Calculated properties

clean RuAl(110) slab, surface Ru atom (bonded to 6 Al and 4 Ru, and to C of the adsorbate; 0.1 Å above the adsorbate-free surface's top heavy atom) beside intact adsorbed NiCp2, surface coverage 1.00 nm⁻²
functional: PBEsol ΔSCF on r2SCAN+rVV10 geometries
remark: its lab check passed, but had no case like this; partly dissociated, with a bond stretched by over 18%; its calibration, in a metal, may not carry over
Ru 3d5/2 binding energy (referenced to the Fermi level, calibrated to one measured line): 278.79 eV

Ru(0001), with a quarter layer of O in hcp hollows (2×2), surface Ru atom (bonded to O and 9 Ru, and to Cl of the adsorbate; 1.1 Å below the adsorbate-free surface's top heavy atom; one of 2 alike) beside intact adsorbed WOCl4, coverage 0.99 per nm²
functional: RPBE ΔSCF on r2SCAN+rVV10 geometries
remark: its lab check passed, but had no case like this; at best metastable, as a reacted form is lower
Ru 3d5/2 binding energy (referenced to the Fermi level, calibrated to one measured line): 280.13 eV
Ru 3d5/2 core-level shift with respect to the substrate line: 0.13 eV